{"formula": "spinel CdCr2Se4", "sg": "Fd-3m", "case": "neutral Cr vacancy, 28-atom cell", "xc": "revTPSS", "net spin moment of the cell [μB]": 18, "largest spin moment on one atom [μB]": 3.038}
{"formula": "La2O3", "sg": "C2/m", "case": "N substituting for O (12-fold site), under -4.5% of biaxial strain in the (11-20) plane, 1 in 15", "xc": "r2SCAN", "net spin moment of the cell [μB]": 1, "largest spin moment on one atom [μB]": 0.748}
{"formula": "monoclinic Hf1 O8 Ti2 Zr1", "sg": "Pm, monoclinic", "case": "Sb_Ti center (site 2 of 2), 1 in 4", "xc": "PW91", "net spin moment of the cell [μB]": 0.999, "largest spin moment on one atom [μB]": 0.229}
{"formula": "Lu2FeAl3", "sg": "R-3m", "case": "neutral Lu vacancy, 24-atom cell", "xc": "PBE", "remark": "doubtful", "net spin moment of the cell [μB]": 7.04}
{"formula": "ilmenite-type lithium metaarsenate", "case": "Cl_O center, 1 in 24", "xc": "LDA", "net spin moment of the cell [μB]": 1, "largest spin moment on one atom [μB]": 0.257}
{"formula": "tetragonal Mg3 Se1 Te2", "sg": "I-4m2, tetragonal", "case": "V_Mg^0 center (next to 4 Te), 30-atom cell", "xc": "LAK", "net spin moment of the cell [μB]": 2, "largest spin moment on one atom [μB]": 0.241}
{"formula": "gamma-InSe", "sg": "R3m", "case": "Ge substituting for In (site 1 of 2), 1 in 14", "xc": "vdW-DF2", "remark": "doubtful", "net spin moment of the cell [μB]": 0.001, "largest spin moment on one atom [μB]": 0.000}
{"formula": "rutile germanium dioxide", "sg": "P42/mnm, tetragonal", "case": "N_O center, 1 in 16", "xc": "PBEsol", "net spin moment of the cell [μB]": 0.999, "largest spin moment on one atom [μB]": 0.555}
{"formula": "orthorhombic Mn1 Nb1 O4", "sg": "Cmmm, orthorhombic", "case": "Ru_Nb center, 1 in 6", "xc": "PBEsol", "remark": "doubtful", "net spin moment of the cell [μB]": 0.059, "largest spin moment on one atom [μB]": 2.801}
{"formula": "trigonal K3NaSe2O8", "case": "Nb_Se center, 1 in 6", "xc": "PBEsol", "net spin moment of the cell [μB]": 1, "largest spin moment on one atom [μB]": 0.372}
{"formula": "Rb2GeS3", "sg": "C2/m", "case": "Br substituting for S (site 1 of 3), 16.7% Br", "xc": "r2SCAN", "net spin moment of the cell [μB]": 1, "largest spin moment on one atom [μB]": 0.178}
{"formula": "Ta2O5", "sg": "Pbam", "case": "Hf substituting for Ta, 1 in 8", "xc": "PBEsol", "remark": "doubtful", "net spin moment of the cell [μB]": 0.407, "largest spin moment on one atom [μB]": 0.042}
{"formula": "rhombohedral Cd1 Se1 Te1 Zn1", "sg": "R3m, rhombohedral", "case": "V_Cd^0 center, 28-atom cell", "xc": "PBE", "remark": "doubtful: the moment doesn't fit the electron count, so bands are partly filled on this k-mesh", "net spin moment of the cell [μB]": 0.584, "largest spin moment on one atom [μB]": 0.081}
{"formula": "trigonal Mo2 S2 Se1 Te1", "sg": "P3m1, trigonal", "case": "V_Se^0 center (site 2 of 2), 36-atom cell", "xc": "LDA", "net spin moment of the cell [μB]": 0.005, "largest spin moment on one atom [μB]": 0.002}
{"formula": "trigonal Al2 Ga1 In1 N4", "sg": "P3m1, trigonal", "case": "Zn_Ga center, 1 in 4", "xc": "r2SCAN", "remark": "doubtful", "net spin moment of the cell [μB]": 0.250, "largest spin moment on one atom [μB]": 0.069}
{"formula": "cubic magnesium oxide", "sg": "Fm-3m, cubic", "case": "Bi_Mg center, 12.5% Bi", "xc": "rSCAN", "remark": "doubtful", "net spin moment of the cell [μB]": 0.376, "largest spin moment on one atom [μB]": 0.131}
{"formula": "Bi1 Sb1 Se3", "case": "Bi_Se^0 center (next to 3 Bi) in a sheet, under +1.5% of biaxial strain in its plane, 35-atom cell", "xc": "RPBE", "remark": "doubtful", "net spin moment of the cell [μB]": 0.346, "largest spin moment on one atom [μB]": 0.073}
{"formula": "rhombohedral ordered Sc0.5Al0.5N", "sg": "R-3m, rhombohedral", "case": "V_Sc^0 center, 28-atom cell", "xc": "PBE", "remark": "doubtful: the moment doesn't fit the electron count, so bands are partly filled on this k-mesh", "net spin moment of the cell [μB]": 0.834, "largest spin moment on one atom [μB]": 0.079}
{"formula": "monoclinic ordered Si0.5Ge2.5N4", "sg": "Pm, monoclinic", "case": "V_Ge^0 center (site 4 of 5), 28-atom cell", "xc": "PBEsol", "net spin moment of the cell [μB]": 4.001}
{"formula": "trigonal S2 Se1 Zn3", "sg": "P3m1, trigonal", "case": "Bi_Se center (site 1 of 2), 1 in 8", "xc": "PBEsol", "remark": "doubtful: the moment doesn't fit the electron count, so bands are partly filled on this k-mesh", "net spin moment of the cell [μB]": 0.556, "largest spin moment on one atom [μB]": 0.161}
{"formula": "AgInTe2", "sg": "I-42d", "case": "neutral Te-on-In antisite, 32-atom cell", "xc": "PBE", "remark": "doubtful", "net spin moment of the cell [μB]": 0.249, "largest spin moment on one atom [μB]": 0.063}
{"formula": "monoclinic Pb6 S3 Se1 Te2", "sg": "P2/m, monoclinic", "case": "In_Pb center (next to 4 S and 2 Te), 1 in 12", "xc": "PBE", "remark": "doubtful", "net spin moment of the cell [μB]": 0.364, "largest spin moment on one atom [μB]": 0.066}
{"formula": "LiH2N", "sg": "C2", "case": "S substituting for N, 1 in 8", "xc": "PBEsol", "net spin moment of the cell [μB]": 1, "largest spin moment on one atom [μB]": 0.232}
{"formula": "inverse spinel magnesium orthostannate", "sg": "Imma, orthorhombic", "case": "Al_Sn center, 1 in 4", "xc": "r2SCAN+rVV10", "net spin moment of the cell [μB]": 1, "largest spin moment on one atom [μB]": 0.241}
{"formula": "trigonal Ga4 S2 Se1 Te1", "sg": "P3m1, trigonal", "case": "V_Ga^0 center (site 2 of 4), 32-atom cell", "xc": "optB88-vdW", "remark": "doubtful", "net spin moment of the cell [μB]": 0.395, "largest spin moment on one atom [μB]": 0.040}
{"formula": "tetragonal ordered Sc0.8In0.2N", "sg": "I4/mmm, tetragonal", "case": "Cd_In center, 1 in 5", "xc": "PBEsol", "remark": "doubtful", "net spin moment of the cell [μB]": 0.408, "largest spin moment on one atom [μB]": 0.058}
{"formula": "Ba2HfZrO6", "sg": "P4/mmm", "case": "neutral Hf vacancy, 40-atom cell", "xc": "PBEsol", "remark": "doubtful: the moment doesn't fit the electron count, so bands are partly filled on this k-mesh", "net spin moment of the cell [μB]": 3.771, "largest spin moment on one atom [μB]": 0.382}
{"formula": "trigonal Ga1 In1 O6 Sc2", "sg": "P-3m1, trigonal", "case": "Cu_i^0 center, 30-atom cell", "xc": "PBE", "remark": "doubtful", "net spin moment of the cell [μB]": 0.000, "largest spin moment on one atom [μB]": 0.000}
{"formula": "trigonal ordered Sn0.5Si0.5C", "sg": "P3m1, trigonal", "case": "V_Sn^0 center (site 2 of 2), 32-atom cell", "xc": "optB86b-vdW", "remark": "doubtful: the moment doesn't fit the electron count, so bands are partly filled on this k-mesh", "net spin moment of the cell [μB]": 0.686, "largest spin moment on one atom [μB]": 0.233}
{"formula": "beta-Si3N4", "sg": "P63/m", "case": "neutral Si vacancy, 28-atom cell", "xc": "optB88-vdW", "remark": "doubtful: the moment doesn't fit the electron count, so bands are partly filled on this k-mesh", "net spin moment of the cell [μB]": 2.427, "largest spin moment on one atom [μB]": 0.648}
{"formula": "monoclinic Al2 C1 S1", "sg": "Cm, monoclinic", "case": "V_Al^0 center (3-fold site), under -1.6% of biaxial strain in the (11-20) plane (on the ordered crystal's own axes), 32-atom cell", "xc": "PBEsol", "remark": "doubtful", "net spin moment of the cell [μB]": 1}
{"formula": "InGa2AlO6", "sg": "R3", "case": "neutral In vacancy, 40-atom cell", "xc": "PBE", "net spin moment of the cell [μB]": 2.998, "largest spin moment on one atom [μB]": 0.426}